Computed values

| Crystal | Space group | Method | RI (long-wavelength limit) | High-frequency dielectric constant | 589 nm refractive index | Birefringence in the long-wavelength limit | Δn(589 nm) | Reciprocal dispersive power |
|---|---|---|---|---|---|---|---|---|
| PmCaKBr$_{6}$ | P$\bar{3}$1c, No. 163 | r2SCAN+rVV10 shifted to the HSE06 gap | 1.75 | 3.05 | 1.78 | 0.013 | 0.014 | 31 |